Calculated properties

single Ag adatom at a type-A step edge (square microfacet) of Co(0001); r2SCAN+rVV10; energy at the step's foot relative to the terrace -0.408 eV
wurtzite GaN with Gd on 33.3% of the cation sites, (0001) film at -1% biaxial strain, one quasi-random Ga32Gd16N48 cell; DFT-r2SCAN (remark: not checked against measurements); static permittivity perpendicular to c (at fixed strain) 11.91; static permittivity along c (at fixed strain) 14.43